DFT results

When Ti2CSb (P63/mmc) is calculated with HSE06 (remark: without LO-TO splitting), the highest optical phonon frequency at Γ is 609 cm⁻¹.
When Ba2SrCdS4 (#65) is calculated with PET-OMat-S (machine-learned potential) (remark: without LO-TO splitting), the highest optical phonon frequency at Γ is 258 cm⁻¹.
When SrInFeF6 (#156) (fixed BaInFeF6 cell) is calculated with HSE06 (remark: without LO-TO splitting), the highest optical phonon frequency at Γ is 517 cm⁻¹.
We ran Stillinger-Weber (force field) on Cd7S2Se2Te3 (#160) (remark: without LO-TO splitting) and found that its highest optical phonon frequency at Γ is 347 cm⁻¹.
When CdSnSiO5 (C2/c) (-1.6% uniaxial strain along [001]) is calculated with r2SCAN (remark: without LO-TO splitting), the highest optical phonon frequency at Γ is 960 cm⁻¹.
When La2Ba2S3OCl2 (#6) is calculated with r2SCAN (remark: without LO-TO splitting), the highest optical phonon frequency at Γ is 383 cm⁻¹.
We ran PET-OMAD-S (machine-learned potential) on TiTa2B4 (Immm) (remark: without LO-TO splitting) and found that its highest optical phonon frequency at Γ is 856 cm⁻¹.
When AlCl3 (R-3) (at 1.5 GPa) is calculated with LDA (remark: without LO-TO splitting), the highest optical phonon frequency at Γ is 463 cm⁻¹.
When ScSiTe3 (#162) is calculated with rVV10 (remark: without LO-TO splitting), the highest optical phonon frequency at Γ is 486 cm⁻¹.
When Ge2Si2C (#160) (+2.4% isotropic strain within the (0001) plane) is calculated with r2SCAN (remark: without LO-TO splitting), the highest optical phonon frequency at Γ is 788 cm⁻¹.
When β-hafnium molybdate (#15) (-2% isotropic strain within the (001) plane) is calculated with PBEsol (remark: without LO-TO splitting), the highest optical phonon frequency at Γ is 1005 cm⁻¹.
When Hf2SnSSe5 (#8) (uniaxial strain ∥ [010]: +2%) is calculated with vdW-DF2 (remark: without LO-TO splitting), the highest optical phonon frequency at Γ is 282 cm⁻¹.